Compound  Space group  Theory  Remark  Highest optical phonon frequency at Γ [cm-1]
magnesium zinc selenide MgZn2Se3  P3m1, no. 156  MACE-MPA-0+D3(BJ) (machine-learned potential)  without LO-TO splitting  319